La4RhPtAu2 (P2/m) by r²SCAN => average Bader volume per La atom 22.9 Å^3, average Bader volume per Rh atom 30.9 Å^3, average Bader volume per Pt atom 33.0 Å^3, average Bader volume per Au atom 34.8 Å^3
Ta5W (C2/m) by r²SCAN => average Bader volume per Ta atom 17.2 Å^3, average Bader volume per W atom 19.8 Å^3
Cu2C3N3H5I2 (P-1) by r2SCAN+rVV10 => average Bader volume per Cu atom 14.2 Å^3, average Bader volume per C atom 10.5 Å^3, average Bader volume per N atom 10.8 Å^3, average Bader volume per H atom 6.6 Å^3, average Bader volume per I atom 44.5 Å^3
AmB2O6Ra2 (C2/m) by r²SCAN => average Bader volume per Ra atom 27.0 Å^3, average Bader volume per Am atom 20.4 Å^3, average Bader volume per B atom 1.7 Å^3, average Bader volume per O atom 15.5 Å^3
Au4Zn2AlSn (R-3m) by r²SCAN => average Bader volume per Au atom 22.7 Å^3, average Bader volume per Zn atom 12.3 Å^3, average Bader volume per Al atom 6.5 Å^3, average Bader volume per Sn atom 21.5 Å^3
NiAuF (Cmc21) by r²SCAN => average Bader volume per Ni atom 10.4 Å^3, average Bader volume per Au atom 21.4 Å^3, average Bader volume per F atom 12.4 Å^3
Hf3ZrSi2 (Fmm2) by r²SCAN => average Bader volume per Hf atom 18.1 Å^3, average Bader volume per Zr atom 16.5 Å^3, average Bader volume per Si atom 20.8 Å^3
Hf4InTe8 (R-3m) by r2SCAN+rVV10 => average Bader volume per In atom 26.0 Å^3, average Bader volume per Hf atom 15.1 Å^3, average Bader volume per Te atom 42.1 Å^3